Relaxed structures from a DFT study of interstitial O near the interface of HfO2 on Si(001)

They can include metastable forms and reference structures, such as a clean host or a free molecule. Learned potentials proposed many of the starting structures, and made any amorphous part.

A periodic cell (H4Hf39O90Si104), relaxed in r2SCAN:
237
Lattice="10.8885 0 0 0 10.8885 0 -0.3885 -0.5417 31.6355" pbc="T T T"
O 1.318 9.401 0.144
O 1.187 4.202 0.267
Si 7.648 8.438 0.363
Si 0.125 10.502 0.393
Si 5.378 10.781 0.413
Si 2.382 3.104 0.534
Si 10.846 5.225 0.639
Si 7.44 3.209 0.727
Si 5.816 4.999 0.718
Si 2.379 8.263 0.664
Si 1.208 1.345 1.66
Si 9.317 9.505 1.712
Si 3.929 9.545 1.842
Si 6.54 1.378 1.855
Si 3.964 4.127 1.92
Si 9.293 4.056 1.92
Si 1.127 6.787 1.949
Si 6.689 6.836 1.867
Si 8.008 0.014 3.12
Si 10.714 2.634 3.14
Si 2.543 0.046 3.151
Si 5.274 8.162 3.204
Si 10.625 8.178 3.205
Si 5.211 2.691 3.285
Si 2.574 5.475 3.254
Si 8.039 5.509 3.28
Si 9.353 1.333 4.545
Si 1.185 4.045 4.521
Si 6.656 9.541 4.523
Si 1.158 9.553 4.512
Si 3.865 1.34 4.617
Si 6.623 4.099 4.569
Si 3.907 6.837 4.604
Si 9.375 6.828 4.651
Si 5.281 -0.017 5.915
Si 10.7 -0.01 5.922
Si 2.52 2.721 5.944
Si 7.999 2.719 5.904
Si 5.262 5.449 5.945
Si 10.751 5.422 5.925
Si 2.517 8.195 5.913
Si 7.98 8.194 5.941
Si 1.164 1.356 7.288
Si 6.636 1.354 7.284
Si 3.898 4.08 7.306
Si 9.366 4.074 7.27
Si 1.201 6.797 7.301
Si 6.629 6.82 7.29
Si 3.906 9.523 7.275
Si 9.35 9.528 7.31
Si 2.547 -0.001 8.621
Si 10.712 2.722 8.649
Si 8.009 5.449 8.614
Si 5.253 8.158 8.648
Si 7.988 -0.003 8.672
Si 5.272 2.711 8.654
Si 2.554 5.441 8.684
Si 10.707 8.151 8.658
Si 3.888 1.343 10.008
Si 9.365 1.369 10.016
Si 1.18 4.063 10.038
Si 6.657 4.1 9.977
Si 3.935 6.793 10.04
Si 9.351 6.777 10.022
Si 1.208 9.52 9.989
Si 6.602 9.513 10.024
Si -0.134 0.007 11.347
Si 8.019 2.766 11.346
Si 5.231 -0.01 11.385
Si 2.547 2.694 11.399
Si 5.306 5.412 11.384
Si 10.716 5.428 11.404
Si 7.943 8.107 11.367
Si 2.56 8.168 11.364
Si 6.594 1.445 12.64
Si 9.348 9.509 12.603
Si 3.949 4.04 12.737
Si 1.241 6.782 12.723
Si 1.2 1.337 12.797
Si 9.357 4.078 12.796
Si 6.624 6.743 12.817
Si 3.885 9.502 12.784
Si 7.979 0.051 13.84
Si 10.691 8.155 13.962
Si 2.648 5.424 14.091
Si 5.212 8.098 14.145
Si 2.56 -0.016 14.196
Si -0.131 2.741 14.159
Si 5.299 2.715 14.157
Si 7.99 5.38 14.226
Si 6.663 9.596 15.187
Si 9.241 1.347 15.311
Si 9.471 6.774 15.423
Si 1.136 9.423 15.421
Si 1.316 4.09 15.5
Si 3.999 1.302 15.569
Si 3.917 6.736 15.636
Si 6.597 4.053 15.668
Si 8.115 8.35 16.445
Si 10.358 -0.265 16.53
Si 0.354 5.863 16.706
Si 1.987 7.628 16.67
Si 5.567 -0.015 16.822
Si 7.696 2.309 16.823
Si 2.924 2.954 16.857
Si 5.105 5.244 17.152
O 9.188 9.514 17.176
O 6.672 1.103 17.353
O 7.013 7.695 17.408
O 3.983 4.054 17.542
O 10.66 0.407 18.009
H 8.432 2.834 17.997
H 2.188 8.043 18.077
O 5.042 9.921 18.094
O 2.361 2.188 18.18
O 0.012 5.38 18.216
O 5.619 5.886 18.588
Hf 5.979 7.979 19.104
Hf 9.309 10.21 19.249
Hf 1.077 1.381 19.466
O 7.736 9.019 19.481
O 1.759 10.259 19.565
O 6.021 3.329 19.696
O 3.908 7.901 19.668
O 10.607 2.802 19.78
O 8.589 6.147 19.759
O 8.163 0.871 19.877
Hf 10.131 4.813 19.935
Hf 3.73 10.023 19.852
O 10.252 8.691 20.085
O 4.63 0.989 20.162
Hf 4.165 3.133 20.335
O 2.665 4.516 20.464
Hf 6.867 4.952 20.515
O 8.54 3.769 20.666
O 10.545 0.318 20.805
O 5.497 9.515 20.775
Hf 6.487 0.465 20.943
O 6.582 7.156 20.908
O 2.224 2.048 20.955
Hf 3.341 6.49 21.121
Hf 8.571 7.757 21.08
Hf 9.23 2.006 21.348
O 4.919 5.011 21.26
Hf 0.898 9.497 21.443
O 0.468 5.169 21.452
O 1.586 7.57 21.545
O 2.871 10.237 21.778
O 7.799 9.906 21.933
O 7.273 1.901 22.108
Hf 1.702 3.678 22.224
O 9.177 6.136 22.309
O 4.291 2.725 22.365
O 4.329 7.536 22.429
O 10.17 8.422 22.464
O -0.198 2.77 22.554
O 6.978 4.744 22.602
Hf 5.805 8.726 22.748
O 5.554 0.096 22.925
O 3.044 5.267 22.941
Hf 0.207 6.592 22.947
Hf 3.547 0.807 23.064
O 7.662 7.965 23.29
O 9.139 0.848 23.376
Hf 5.099 4.412 23.365
Hf 9.084 9.697 23.537
O 0.445 10.264 23.491
O 1.995 1.994 23.552
O 0.859 4.929 24.041
Hf 7.884 5.979 23.985
Hf 7.117 1.458 24.143
Hf 0.162 1.449 24.157
O 1.575 7.603 24.315
O 5.746 6.024 24.448
O 3.154 10.195 24.39
O 6.169 3.071 24.669
O 5.273 8.691 24.73
O 9.929 6.651 24.764
Hf 2.622 5.912 24.927
O 3.725 4.178 25.117
O 4.259 1.343 25.195
O 8.579 4.435 25.162
Hf 1.506 9.45 25.304
O 6.571 0.034 25.424
O 0.304 2.855 25.547
O 8.873 9.55 25.488
O 8.413 1.678 25.71
O 0.792 0.405 25.838
Hf 10.519 4.777 25.765
O 7.626 6.935 25.869
Hf 4.649 10.314 25.854
Hf 5.679 7.246 26.158
O 3.648 6.842 26.415
Hf 4.322 2.885 26.465
O 1.407 5.634 26.519
Hf 9.34 7.731 26.545
Hf 7.719 3.357 26.752
O 0.284 8.638 26.774
O 2.968 9.414 26.82
O 5.841 4.274 26.895
Hf 7.859 -0.114 27.069
O 6.084 9.107 27.114
O 9.74 3.416 27.324
Hf 0.393 1.821 27.39
O 2.449 2.747 27.38
O 9.868 5.994 27.476
O 6.793 1.722 27.634
O 4.365 0.41 27.844
O 9.728 0.483 27.794
Hf 2.268 6.695 28.088
O 8.775 8.916 28.093
O 6.075 6.761 28.172
O 1.325 0.232 28.581
O 7.776 4.298 28.7
O 3.609 5.358 28.705
Hf -0.209 9.753 28.676
O 4.673 2.993 28.781
Hf 3.02 9.926 28.772
Hf 5.803 4.903 28.869
Hf 10.021 4.632 29.005
O 1.572 8.474 29.003
O 6.913 -0.332 29.06
O 0.457 2.999 29.111
O 1.125 5.408 29.145
Hf 5.564 1.186 29.189
Hf 2.438 3.674 29.171
Hf 6.338 8.556 29.173
O 4.356 8.556 29.316
O 7.522 7.441 30.471
O 10.11 10.219 30.517
O 4.477 0.081 30.646
O 2.73 2.452 30.727
O 5.333 4.879 30.797
H 7.247 2.317 30.881
O 9.727 5.129 30.906
H 2.628 7.033 31.143
O 6.119 9.102 31.561

A periodic cell (H8Hf78O181Si208), relaxed in HSE06:
475
Lattice="10.8885 10.8885 0 -10.8885 10.8885 0 -0.3885 -0.5417 31.6355" pbc="T T T"
O 1.333 9.359 0.18
O 1.331 20.251 0.184
O 1.181 4.141 0.306
O 1.18 15.03 0.31
Si -3.254 8.395 0.399
Si 7.639 8.397 0.406
Si 0.163 10.488 0.401
Si -5.525 10.72 0.446
Si 5.371 10.725 0.446
Si 0.162 21.379 0.409
Si 2.401 3.077 0.556
Si 2.4 13.966 0.56
Si -0.023 5.192 0.659
Si 2.392 8.23 0.706
Si -5.06 15.865 0.739
Si 5.832 15.862 0.736
Si -0.024 16.081 0.666
Si 2.388 19.119 0.709
Si -3.45 14.078 0.767
Si 7.442 14.076 0.768
Si 1.231 1.321 1.686
Si -1.562 9.491 1.696
Si 9.328 9.492 1.703
Si 1.229 12.207 1.684
Si -1.587 4.04 1.938
Si 3.968 4.11 1.935
Si -4.198 6.803 1.899
Si 6.691 6.804 1.903
Si -6.965 9.514 1.89
Si 3.927 9.514 1.886
Si -4.36 12.233 1.862
Si 6.532 12.234 1.866
Si -1.59 14.927 1.941
Si 3.97 14.999 1.935
Si 1.135 6.753 1.973
Si 1.132 17.643 1.976
Si -2.877 10.877 3.118
Si 8.014 10.878 3.122
Si -0.164 2.613 3.151
Si -5.611 8.133 3.232
Si 5.278 8.134 3.235
Si -0.267 8.162 3.204
Si -8.345 10.915 3.184
Si 2.545 10.914 3.182
Si -0.165 13.499 3.151
Si -0.267 19.051 3.208
Si -2.845 5.483 3.3
Si 2.582 5.45 3.277
Si -5.679 13.556 3.293
Si 5.211 13.557 3.293
Si 2.582 16.339 3.274
Si -2.845 16.371 3.303
Si 1.186 4.025 4.529
Si -4.229 9.524 4.524
Si 1.149 9.533 4.517
Si 6.661 9.525 4.528
Si -1.54 12.202 4.541
Si 9.352 12.203 4.543
Si 1.186 14.915 4.527
Si 1.149 20.422 4.518
Si 3.905 6.816 4.625
Si -7.024 12.216 4.633
Si 3.865 12.216 4.631
Si -4.269 14.963 4.574
Si 6.621 14.964 4.573
Si 3.903 17.707 4.619
Si -1.515 6.817 4.656
Si -1.515 17.705 4.659
Si -0.139 5.407 5.923
Si -2.915 8.179 5.944
Si 2.508 8.18 5.917
Si 7.977 8.181 5.947
Si -5.606 10.854 5.915
Si -0.198 10.86 5.921
Si 5.285 10.856 5.915
Si 10.692 10.86 5.923
Si -2.893 13.587 5.902
Si 7.997 13.587 5.901
Si -0.137 16.297 5.924
Si 5.258 16.317 5.942
Si 2.507 19.068 5.914
Si 2.513 2.706 5.955
Si 5.261 5.425 5.95
Si 2.515 13.598 5.952
Si 1.151 1.34 7.283
Si -1.53 4.059 7.258
Si 3.89 4.066 7.306
Si -4.273 6.804 7.277
Si 1.191 6.784 7.295
Si 6.621 6.806 7.283
Si -6.991 9.508 7.261
Si -1.552 9.517 7.305
Si 3.9 9.512 7.263
Si 9.342 9.517 7.31
Si -4.259 12.23 7.276
Si 1.149 12.234 7.278
Si 6.633 12.231 7.278
Si -1.53 14.951 7.257
Si 3.891 14.963 7.3
Si 1.193 17.675 7.296
Si -0.191 2.708 8.64
Si -2.895 5.434 8.594
Si -5.652 8.142 8.631
Si -0.195 8.139 8.643
Si 5.242 8.147 8.633
Si -8.352 10.869 8.607
Si 2.539 10.882 8.601
Si -5.625 13.584 8.645
Si -0.192 13.601 8.638
Si 5.27 13.597 8.637
Si -2.884 16.328 8.601
Si 2.543 5.431 8.675
Si -2.915 10.875 8.664
Si 7.98 10.876 8.667
Si 2.543 16.323 8.675
Si -0.187 19.03 8.653
Si -1.538 1.361 10.007
Si -4.237 4.09 9.965
Si 1.164 4.054 10.016
Si -6.969 6.786 10.026
Si -1.563 6.767 9.989
Si 3.918 6.791 10.02
Si -9.69 9.512 9.979
Si -4.31 9.502 9.997
Si 1.19 9.521 9.956
Si 6.588 9.506 10.001
Si -7.017 12.215 9.984
Si 3.872 12.244 9.97
Si -1.546 12.255 9.999
Si -4.243 14.983 9.954
Si 1.16 14.952 10.015
Si -1.547 17.659 10.005
Si -0.145 0.002 11.332
Si -2.876 2.761 11.343
Si -2.969 8.097 11.328
Si 7.934 8.102 11.34
Si 2.537 8.175 11.327
Si -0.152 10.892 11.315
Si 5.216 10.897 11.331
Si -2.891 13.653 11.33
Si 2.527 2.675 11.367
Si -5.598 5.403 11.361
Si -0.204 5.42 11.365
Si 5.29 5.408 11.353
Si -8.344 8.157 11.354
Si -5.684 10.859 11.36
Si 2.526 13.585 11.364
Si -0.188 16.312 11.391
Si -1.567 9.504 12.548
Si 9.34 9.5 12.575
Si -4.33 12.325 12.596
Si 6.575 12.322 12.613
Si 3.924 4.028 12.679
Si 1.189 6.797 12.656
Si 3.849 9.554 12.709
Si 3.923 14.924 12.699
Si 1.226 17.661 12.71
Si 1.182 1.337 12.782
Si -1.524 4.07 12.787
Si -4.278 6.737 12.779
Si 6.605 6.746 12.776
Si -7.024 9.491 12.77
Si 1.169 12.241 12.754
Si -1.554 14.968 12.778
Si -2.928 10.939 13.779
Si 7.981 10.94 13.805
Si -0.241 8.161 13.916
Si -0.216 19.036 13.94
Si 2.586 5.42 13.981
Si 5.199 8.174 14.03
Si -5.684 8.087 14.116
Si 2.519 10.897 14.149
Si -5.643 13.58 14.104
Si -0.149 13.633 14.142
Si 5.257 13.591 14.109
Si 2.632 16.299 14.074
Si -0.112 2.751 14.178
Si -2.907 5.381 14.181
Si -8.366 10.858 14.175
Si -2.922 16.276 14.2
Si -4.226 9.593 15.126
Si 6.664 9.598 15.143
Si -1.646 1.335 15.288
Si -1.672 12.223 15.259
Si -1.438 6.775 15.384
Si 3.712 6.931 15.382
Si -9.791 9.42 15.408
Si 1.035 9.502 15.351
Si -1.437 17.661 15.397
Si 1.353 4.134 15.513
Si -6.927 12.179 15.53
Si 3.949 12.2 15.532
Si 1.294 14.983 15.494
Si -4.308 4.034 15.572
Si -6.978 6.722 15.604
Si -4.3 14.873 15.572
Si 8.089 8.336 16.437
Si -2.79 8.357 16.412
Si -0.61 10.636 16.533
O 4.501 6.244 16.645
Si 1.871 7.732 16.565
Si 10.305 10.598 16.55
Si 1.975 18.507 16.625
Si 0.323 5.896 16.698
Si -5.343 10.866 16.732
Si 5.535 10.882 16.732
Si -3.212 13.162 16.742
Si 0.324 16.754 16.697
Si 7.666 13.191 16.752
Si 2.946 2.934 16.89
Si 2.903 13.855 16.867
Si 5.132 16.097 17.08
O -1.735 9.507 17.177
O 9.149 9.493 17.186
O -3.916 7.672 17.317
O -4.257 11.988 17.294
O 6.617 12.013 17.284
Si -5.599 15.876 17.277
O 7.001 7.636 17.373
O 4.02 14.913 17.527
O -6.765 14.735 17.702
H -2.535 2.846 17.949
H 2.301 8.116 17.927
H -2.52 13.714 17.932
O -0.303 0.398 18.018
O -5.895 9.902 17.953
O 4.998 9.914 17.953
O -0.299 11.306 18.003
H 2.185 18.936 18.025
O 2.262 2.249 18.189
O -0.023 5.434 18.204
O -0.02 16.298 18.205
O 2.356 13.199 18.257
O -5.166 5.759 18.504
O -4.926 16.417 18.64
Hf -4.911 7.999 19.031
Hf 6.012 7.986 19.077
Hf -1.65 10.22 19.299
Hf 9.238 10.222 19.309
O -3.16 8.97 19.408
O 7.74 8.966 19.439
Hf 1.017 12.268 19.446
Hf 0.995 1.383 19.457
O -9.208 10.288 19.55
O 1.691 10.281 19.526
O -6.977 7.896 19.578
O 3.943 7.86 19.572
Hf -7.199 10.007 19.713
Hf 3.694 9.98 19.696
O -0.31 2.833 19.78
O -0.288 13.705 19.781
O -2.302 6.137 19.85
O -2.784 11.769 19.9
O 8.089 11.77 19.884
O -6.542 11.954 19.945
O -2.246 17.028 19.912
Hf -0.765 4.851 19.953
O 4.338 11.934 19.952
O 5.975 13.892 20.04
Hf -0.73 15.724 19.965
O -4.876 13.856 20.138
Hf 3.95 14.047 20.222
Hf -6.903 14.054 20.249
O -0.769 8.738 20.301
O -0.755 19.632 20.305
Hf -4.053 4.947 20.445
O 2.521 4.56 20.493
O 2.492 15.441 20.493
Hf -4.001 15.815 20.507
O -2.375 3.77 20.642
O -5.391 9.723 20.623
O 5.509 9.704 20.606
O -4.362 7.111 20.726
O -2.332 14.643 20.678
O -0.4 0.372 20.779
O 6.56 7.104 20.771
O -0.376 11.25 20.765
Hf -4.618 11.776 20.802
Hf 6.255 11.768 20.781
O -8.78 12.872 21.049
O 4.849 5.046 21.094
Hf 3.355 6.601 21.145
O 2.106 12.856 21.056
O 4.823 15.941 21.054
Hf 3.351 17.505 21.143
Hf -2.5 7.838 21.163
Hf -2.463 18.724 21.197
Hf -1.673 2.007 21.372
Hf -1.645 12.871 21.395
O 0.359 5.264 21.531
Hf -10.023 9.57 21.477
Hf 0.871 9.568 21.471
O 1.534 7.634 21.572
O -7.936 10.075 21.637
O 2.959 10.058 21.62
O 0.361 16.161 21.556
O 1.531 18.529 21.592
O -3.259 9.887 21.892
O 7.623 9.889 21.908
O -3.535 12.791 22.23
O 7.321 12.817 22.183
O 4.055 13.767 22.245
Hf 1.674 3.803 22.283
O -6.453 7.667 22.328
O 4.438 7.662 22.329
O -6.848 13.771 22.278
Hf 1.682 14.693 22.293
O -1.732 6.35 22.415
O -3.975 4.943 22.491
O -1.737 17.229 22.464
O -0.215 2.813 22.552
O 5.256 11.341 22.642
O -0.192 13.7 22.562
O -3.967 15.795 22.566
O -5.642 11.355 22.657
Hf 3.209 11.741 22.734
O -0.681 8.733 22.846
Hf -5.174 9.109 22.761
Hf 5.716 9.099 22.764
Hf -7.688 11.749 22.752
O -0.707 19.613 22.842
O 3.043 5.441 22.939
O 3.053 16.326 22.94
Hf 0.174 6.761 22.993
Hf 0.174 17.647 23.018
O -3.457 7.954 23.235
Hf 5.033 15.418 23.225
O 7.435 7.962 23.269
O -9.813 10.633 23.269
O 1.112 10.639 23.258
Hf -5.869 15.423 23.252
O -1.595 11.625 23.39
O 9.227 11.654 23.409
O 2.035 2.249 23.674
Hf -2.25 9.752 23.712
Hf 8.626 9.751 23.728
O 2.065 13.139 23.678
Hf -3.032 6.006 24.018
Hf 0.21 1.475 24.089
O 0.877 5.044 24.059
Hf -4.121 12.37 24.125
Hf 0.243 12.362 24.095
Hf 6.798 12.376 24.099
O 0.885 15.93 24.075
Hf -3.036 16.894 24.053
O 1.646 7.732 24.343
O -4.19 10.348 24.423
O 6.686 10.358 24.443
O 5.998 14.131 24.398
O 1.644 18.615 24.359
O -5.13 5.986 24.517
O 5.744 5.992 24.543
O -7.576 10.625 24.498
O 3.332 10.627 24.488
O -4.953 14.114 24.457
O -0.938 6.649 24.837
O -5.894 8.582 24.762
O 4.994 8.585 24.764
O -0.933 17.537 24.867
Hf 2.622 6.002 24.954
Hf 2.633 16.881 24.958
O 3.666 4.257 25.095
O 3.689 15.136 25.093
O -2.324 4.418 25.224
O -2.322 15.303 25.246
Hf -9.223 9.579 25.272
Hf 1.686 9.58 25.261
O 0.261 2.856 25.542
O -5.75 12.193 25.624
O 5.145 12.227 25.599
O 0.269 13.743 25.552
O -2.009 9.608 25.704
O 8.875 9.606 25.716
Hf -0.357 4.801 25.77
O -3.212 7.044 25.839
O -10.146 11.293 25.794
O 0.765 11.29 25.798
O -2.888 12.398 25.768
O 8.003 12.401 25.774
Hf -0.349 15.688 25.787
Hf -6.102 10.251 25.911
Hf 4.813 10.274 25.893
O -3.22 17.927 25.873
Hf -5.184 7.244 26.104
Hf 5.691 7.256 26.12
Hf -6.471 13.891 26.384
Hf 4.401 13.885 26.407
O -7.206 6.831 26.494
O 3.67 6.836 26.496
O 1.425 5.663 26.551
Hf -1.449 7.77 26.566
O 1.438 16.549 26.561
Hf -1.457 18.656 26.587
O 0.37 8.716 26.727
O 0.359 19.609 26.74
O -7.828 9.487 26.794
O 3.081 9.495 26.782
Hf -3.063 3.283 26.863
O -4.926 4.169 26.911
Hf -3.058 14.168 26.879
O -4.921 15.059 26.921
O -4.647 9.178 27.057
O 6.242 9.189 27.062
O 2.544 2.689 27.341
Hf -2.847 10.74 27.317
Hf 8.04 10.751 27.323
Hf 0.511 1.826 27.36
O -1.084 3.387 27.363
Hf 0.512 12.711 27.368
O 2.539 13.581 27.353
O -1.08 14.273 27.375
O -0.971 5.99 27.513
O -0.964 16.877 27.53
O -1.039 0.495 27.868
O 4.527 11.204 27.946
O -1.037 11.38 27.861
O -6.365 11.18 27.959
O -3.754 12.57 28.035
O 7.134 12.582 28.037
O -4.75 6.72 28.121
Hf 2.355 6.655 28.124
O 6.128 6.724 28.137
Hf 2.368 17.552 28.13
O -1.953 8.901 28.209
O 8.926 8.903 28.226
O -9.431 11.105 28.558
O 1.46 11.104 28.557
O -3.039 4.317 28.746
O 3.701 5.273 28.678
Hf -0.043 9.72 28.692
O 3.706 16.166 28.684
Hf -0.05 20.613 28.701
Hf -7.752 9.926 28.816
Hf 3.147 9.927 28.794
O -6.127 13.82 28.787
O 4.758 13.829 28.785
O -3.04 15.202 28.756
Hf -5.009 4.873 28.895
Hf -5.014 15.763 28.901
Hf -0.767 4.624 29.024
O -9.231 8.457 29.002
O 1.667 8.456 28.989
Hf -0.76 15.513 29.037
O 0.563 2.975 29.085
O 0.566 13.864 29.095
Hf 2.537 3.607 29.158
O 1.231 5.356 29.189
O -6.505 8.428 29.25
Hf -4.526 8.47 29.182
Hf 6.377 8.478 29.19
O -3.928 10.423 29.19
O 6.961 10.436 29.194
Hf 2.537 14.504 29.169
O 1.238 16.25 29.197
O 4.401 8.455 29.265
Hf -5.223 12.035 29.281
Hf 5.666 12.043 29.284
O -3.406 7.374 30.511
O 7.491 7.375 30.519
O -0.657 10.244 30.518
O 10.227 10.251 30.527
O -6.438 10.859 30.66
O 4.464 10.877 30.666
O -5.504 4.849 30.812
O -8.112 13.329 30.765
O 2.779 13.333 30.77
O -5.514 15.743 30.816
O -1.099 5.114 30.916
H -3.623 13.199 30.925
H 7.269 13.197 30.926
O -1.1 16.005 30.924
H 2.654 7.011 31.187
H 2.654 17.902 31.193
O -4.801 9.028 31.613
O 6.097 9.034 31.616
